At the DFT (r2SCAN) level, Ta2Sn2S6TeSe (space group Cm, #8) shows a density of 5.351 g/cm³, a mean distance to the nearest neighbour of 2.499 Å, a lattice constant a of 12.76 Å, a lattice constant b of 7.331 Å, a lattice constant c of 9.091 Å and a β of the conventional cell of 133.3 °.
At the DFT (r2SCAN) level, MgGa6Al (space group P4/mmm, #123) (at 2.5 GPa) shows a density of 5.797 g/cm³ and a change in volume of -3.621 %.
According to DFT-PBEsol, Ta2As2SO (space group P-1, #2) has a density of 9.337 g/cm³, a mean distance to the nearest neighbour of 2.254 Å, a lattice constant a of 5.175 Å, a lattice constant b of 5.982 Å, a lattice constant c of 6.746 Å and a mean distance from the As site to its 4 nearest neighbours of 2.656 Å.
According to DFT (r2SCAN), Ni2AuAgPb4 (space group P2/m, #10) has a density of 11.94 g/cm³, a mean distance to the nearest neighbour of 2.723 Å, a lattice constant a of 5.417 Å, a lattice constant b of 4.320 Å, a lattice constant c of 7.438 Å and a β of the conventional cell of 90.19 °.
At the rev-vdW-DF2 level, V2Pt2Se5Te3 (space group P3m1, #156) shows a density of 7.799 g/cm³, a mean distance to the nearest neighbour of 2.586 Å, a lattice constant a of 3.780 Å, a lattice constant c of 21.84 Å and a mean distance from the V site to its 6 nearest neighbours of 2.609 Å.
According to DFT (r2SCAN), CsBiF4 (space group C2, #5) has a density of 5.676 g/cm³, a mean distance to the nearest neighbour of 2.354 Å, a lattice constant a of 7.341 Å, a lattice constant b of 4.347 Å, a lattice constant c of 7.981 Å and a β of the conventional cell of 106.2 °.
According to DFT-PBEsol, MnPd2In (space group I4/mmm, #139) has a density of 10.23 g/cm³, a mean distance to the nearest neighbour of 2.763 Å, a lattice constant a of 4.084 Å, a lattice constant c of 7.449 Å and a mean distance from the In site to its 12 nearest neighbours of 2.805 Å.
As measured, FeIr3 (Pm-3m) has a density of 19.3 g/cm³ (chengdeite, X-ray density) and a = 3.792 Å (chengdeite). According to DFT (r2SCAN), FeIr3 (space group Pm-3m, #221) (remark: not the ground state; doubtful) has a density of 19.81 g/cm³, a mean distance to the nearest neighbour of 2.656 Å, a lattice constant a of 3.757 Å and a mean distance from the Fe site to its 12 nearest neighbours of 2.656 Å.
According to DFT (r2SCAN), HfTa2Se4 (space group C2/m) has a density of 9.820 g/cm³, a mean distance to the nearest neighbour of 2.626 Å, a lattice constant a of 14.30 Å, a lattice constant b of 3.489 Å, a lattice constant c of 6.375 Å and a β of the conventional cell of 114.4 °.
At the DFT (r2SCAN) level, RbCd4Bi3 (space group P4/mmm, #123) shows a density of 7.251 g/cm³ and a mean distance to the nearest neighbour of 3.111 Å.
At the DFT (r2SCAN) level, Sr2In2S5 (space group Ima2, #46) shows a density of 3.979 g/cm³, a mean distance to the nearest neighbour of 2.598 Å, a lattice constant a of 18.14 Å, a lattice constant b of 7.419 Å, a lattice constant c of 7.009 Å and a mean distance from the S site to its first shell of neighbours of 2.690 Å.
At the rVV10 level, C26H26Cl2N2S3 (space group P-1, #2) shows a density of 1.433 g/cm³, a mean distance to the nearest neighbour of 1.206 Å, a lattice constant a of 8.449 Å, a lattice constant b of 12.82 Å, a lattice constant c of 13.05 Å and a mean distance from the Cl site to its first shell of neighbours of 1.726 Å.
According to DFT (r2SCAN), Ag7Co3 (space group C2/m, #12) has a density of 9.984 g/cm³, a mean distance to the nearest neighbour of 2.665 Å, a lattice constant a of 9.481 Å, a lattice constant b of 2.874 Å, a lattice constant c of 11.48 Å and a β of the conventional cell of 97.69 °.
According to DFT (r2SCAN), GeBi2Se2Te2 (space group R-3m) has a density of 7.459 g/cm³, a mean distance to the nearest neighbour of 2.905 Å, a lattice constant a of 4.192 Å, a lattice constant c of 39.66 Å and a mean distance from the Bi site to its 6 nearest neighbours of 3.206 Å.
At the DFT (r2SCAN) level, Mo3Pt5 (space group Pmm2, #25) shows a density of 17.11 g/cm³, a mean distance to the nearest neighbour of 2.664 Å, a lattice constant a of 3.948 Å, a lattice constant b of 5.500 Å, a lattice constant c of 5.645 Å and a mean distance from the Pt site to its 12 nearest neighbours of 2.797 Å.
At the HSE06+D3 level, Ga2TeS (space group P-6m2, #187) (P3m1 order with 0% unlike pairs) shows a density of 4.732 g/cm³, a mean distance to the nearest neighbour of 2.464 Å, a lattice constant a of 3.838 Å and a lattice constant c of 32.91 Å.